DFT results

At the r²SCAN level, EuLi2GeS4 (I-42m, #121) shows a nearest neighbours (Ge–S) of 2.22 Å, a nearest neighbours (Li–S) of 2.45 Å and a nearest neighbours (Eu–S) of 3.07 Å. At the r²SCAN level, TcSrO3 (Pnma, #62) (at 300 K) shows a cubic forces at classical thermal displacements percent of harmonic of 15, a four phonon percent of heat carrying phonons scattering of 10 and a tunnelling percent of conductivity of 10. According to r²SCAN+rVV10, SrAg2SnSeS3 (P1) has a vibrational free energy (50 K) of 26 meV/atom, a vibrational free energy (100 K) of 19 meV/atom, a vibrational free energy (200 K) of -6 meV/atom, a vibrational free energy (298 K) of -43 meV/atom, a vibrational free energy (600 K) of -199 meV/atom and a vibrational free energy (1000 K) of -465 meV/atom. According to HSE06 + spin-orbit coupling, holes in MoMgCa2N4 (Pmn21, #31) has a highest power factor over relaxation time (300 K) of 7.8 ×10¹⁰ W/(m K² s), a highest power factor over relaxation time (600 K) of 17 ×10¹⁰ W/(m K² s) and a highest power factor over relaxation time (900 K) of 21 ×10¹⁰ W/(m K² s). According to r²SCAN and r²SCAN+rVV10, WAg2Se4 (I-42m, #121) has a refractive indices for light polarised (across c) of 2.684 and a refractive indices for light polarised (along c) of 2.524. According to HSE06 + spin-orbit coupling, electrons in Pd2P2O7 (C2/c, #15) has a highest power factor over relaxation time (300 K) of 10 ×10¹⁰ W/(m K² s), a highest power factor over relaxation time (600 K) of 22 ×10¹⁰ W/(m K² s) and a highest power factor over relaxation time (900 K) of 28 ×10¹⁰ W/(m K² s). According to r²SCAN+rVV10, Cr2Te2BrCl (Pmm2, #25) (at 300 K) (remark: metallic, and in good metals electrons carry most of the heat; the lattice part leaves out scattering by electrons, so may be too high) has a lattice thermal conductivity within one 100 nm grain (a) of 8.7 W/(m K), a lattice thermal conductivity within one 100 nm grain (b) of 4.1 W/(m K) and a lattice thermal conductivity within one 100 nm grain (c) of 0.54 W/(m K). At the HSE06 + spin-orbit coupling level, electrons in Al2GeO (I-42d) shows a Seebeck coefficient at 900 K (doping 1e+18 per cm³) of 10 μV/K, a Seebeck coefficient at 900 K (doping 1e+19 per cm³) of 8 μV/K, a Seebeck coefficient at 900 K (doping 1e+20 per cm³) of -20 μV/K and a Seebeck coefficient at 900 K (doping 1e+21 per cm³) of -47 μV/K. At the r²SCAN+U and HSE06 level, Ba3MnSb2O9 (C2/c) shows a static dielectric constant of 19.8. According to r²SCAN, VAlO4 (P63mc, #186) has a strongest Raman line of 1055 cm-1, a strongest Raman line percent of area of 49, a strongest Raman line efficiency of 130 ×10⁻⁹ per cm per sr, a total Raman efficiency of 270 ×10⁻⁹ per cm per sr and a mean electronic permittivity of 2.44. According to r²SCAN, Cu3As2O8 (P-1, #2) (at 300 K) has a median free path (heat carriers) of 31 nm, a median speed (heat carriers) of 2.8 km/s and a median lifetime (heat carriers) of 11 ps. At the r²SCAN level, La5InS8 (I-4) shows a largest Pockels coefficient of 0.89 pm/V, a largest n3r of 21.3 pm/V and a largest n3r over the permittivity along the field of 0.85 pm/V.